DFT results

Task: estimate the LDA on r2SCAN+rVV10 geometries result for a freestanding (010)-oriented monoclinic Hf0.5Zr0.5O2 (P21/c) thin film with a thickness of 6 cation layers (alternating Hf and Zr planes, bare surfaces) (remark: not checked against measurements).
Answer: specific surface energy (mean of both faces) 1.65 J m-2, ΔE vs. bulk monoclinic (P21/c) 455.2 meV per cation and unsigned vacuum potential jump ΔV_vac between opposite faces 0.02 eV

Task: estimate the r2SCAN+rVV10//rev-vdW-DF2 result for the (10-11) surface of VSi2 (P6222) (outer planes as cut: Si/VSi/V/VSi at depths of 0.0/0.5/1.1/1.7 Å) (remark: not checked against measurements).
Answer: specific surface energy (at mid-range chemical potentials) 2.61 J m-2

Task: estimate the r2SCAN+rVV10//rev-vdW-DF2 result for the (111) surface plane of cubic cobalt disilicide (CoSi2) (Fm-3m) (outer planes as cut: Co/Si/Si/Co at depths of 0.0/0.8/2.3/3.1 Å) (remark: not checked against measurements).
Answer: specific surface energy (at mid-range chemical potentials) 3.56 J m-2

Task: estimate the r2SCAN on r2SCAN+rVV10 geometries result for a freestanding (-101)-oriented monoclinic HfO2 (P21/c) thin film with a thickness of 7 cation layers (bare surfaces) (remark: not checked against measurements).
Answer: specific surface energy (mean of both faces) 1.62 J m-2, ΔE vs. bulk monoclinic (P21/c) 499.8 meV per cation and unsigned vacuum potential jump ΔV_vac between opposite faces 0.00 eV

Task: estimate the r2SCAN on r2SCAN+rVV10 geometries result for a free-standing (001) film of 7 cation layers cut from rutile (P42/mnm) GeO2 (bare) (remark: not checked against measurements).
Answer: specific surface energy (mean of both faces) 2.35 J m-2, E − E_bulk(rutile, P42/mnm) 812.0 meV per cation and unsigned vacuum potential jump ΔV_vac between opposite faces 0.00 eV

Q: What does PBEsol on r2SCAN+rVV10 geometries give for an isolated slab with 8 metal-atom layers built from bulk P42/nmc ZrO2 in the (100) orientation (reference cell for hkl: 3.6 × 3.6 × 5.2 Å, adsorbate loading per face: 3 H2O per 37 Å²) (remark: the same calculation in r2SCAN+rVV10 missed its lab check)?
A: The specific surface energy (mean of both faces, relative to the crystal and free H2O at 0 K) is -0.26 J m-2.

Q: What does one-shot HSE06 on r2SCAN+rVV10 orbitals and geometries give for a free-standing TiO2(110) thin film (rutile, P42/mnm, 4 cation layers) (2×1 in-plane cell, uptake of 4 H2O per face per 38 Å²) (remark: the same calculation in r2SCAN+rVV10 missed its lab check)?
A: The specific surface energy (mean of both faces, relative to the crystal and free H2O at 0 K) is -0.59 J m-2 and the mean H2O uptake energy per molecule, relative to the adsorbate-free film (negative if downhill) is -0.627 eV.

Q: What does LDA on r2SCAN+rVV10 geometries give for the 3-cation-layer free-standing (110) slab of NaCl-type AlN (Fm-3m) (bare surfaces) (remark: not checked against measurements; unsure, as the film's gap is nearly or fully closed in r2SCAN+rVV10)?
A: The specific surface energy (mean of both faces) is 3.91 J m-2, the E − E_bulk(wurtzite, P63mc) is 2057.1 meV per cation and the unsigned vacuum potential jump ΔV_vac between opposite faces is 0.00 eV.

Task: estimate the r2SCAN+rVV10//rev-vdW-DF2 result for the (101) surface plane of orthorhombic titanium monosilicide (TiSi) (Pnma) (outer planes as cut: TiSi/Ti/Ti/TiSi at depths of 0.0/1.0/1.4/2.4 Å, axes: 6.5 × 3.6 × 5.0 Å) (remark: not checked against measurements).
Answer: specific surface energy (at mid-range chemical potentials) 3.07 J m-2

Q: What does rev-vdW-DF2 give for the (210) cubic PdAl surface (P2_13) (outer planes as cut: Pd/Al/Al/Pd at depths of 0.0/0.1/0.2/0.3 Å) (remark: not checked against measurements)?
A: The specific surface energy is 2.09 J m-2.

Task: estimate the DFT-PBEsol result for the (301) surface of RuAl (Pm-3m) (unreconstructed, vicinal to Al-ended (100), second lowest-energy edge termination in PBEsol at midway chemical potentials, whose least coordinated atom is Al with 8 neighbours, with 0.5 fewer Al atoms per period than the crystal and its terraces would have) (remark: not checked against measurements).
Answer: specific surface energy (chemical potentials midway between the pure elements' limits) 1.97 J m-2

Task: estimate the rev-vdW-DF2 result for the (20-21) surface plane of hexagonal dipalladium silicide (Pd2Si) (P-62m) (outer planes as cut: Pd/Pd2Si/Si/Pd at depths of 0.0/0.1/0.4/0.5 Å) (remark: not checked against measurements).
Answer: specific surface energy (at mid-range chemical potentials) 1.86 J m-2, specific surface energy (Si-poor limit) 1.82 J m-2 and specific surface energy (Si-rich limit) 1.90 J m-2

Q: What does r2SCAN+rVV10//rev-vdW-DF2 give for the (100) cubic Mo3Al surface (Pm-3n) (outer planes as cut: Mo/AlMo2/Mo/AlMo2 at depths of 0.0/1.2/2.5/3.7 Å) (remark: not checked against measurements)?
A: The specific surface energy (at mid-range chemical potentials) is 3.50 J m-2.

Q: What does rev-vdW-DF2 give for the (110) surface of Mo5Si3 (I4/mcm) (outer planes as cut: Mo2/Mo2Si2/Mo2/Si at depths of 0.0/1.4/2.7/3.6 Å, axes: 9.7 × 9.7 × 4.9 Å) (remark: not checked against measurements)?
A: The specific surface energy (at mid-range chemical potentials) is 3.27 J m-2, the specific surface energy (Si-poor limit) is 3.24 J m-2 and the specific surface energy (Si-rich limit) is 3.30 J m-2.

Task: estimate the r2SCAN on r2SCAN+rVV10 geometries result for the 12-cation-layer free-standing (110) slab of NaCl-type MgO (Fm-3m) (bare surfaces) (remark: not checked against measurements).
Answer: specific surface energy (mean of both faces) 2.52 J m-2, energy relative to the bulk rock salt (Fm-3m) phase 324.9 meV per cation and unsigned vacuum potential jump ΔV_vac between opposite faces 0.00 eV

Task: estimate the r2SCAN+rVV10//rev-vdW-DF2 result for the (102) orthorhombic Rh2Si surface (Pnma) (outer planes as cut: Si/Si/Si/Rh at depths of 0.0/0.1/0.2/0.4 Å, axes: 5.5 × 3.9 × 7.4 Å) (remark: not checked against measurements).
Answer: specific surface energy (at mid-range chemical potentials) 2.59 J m-2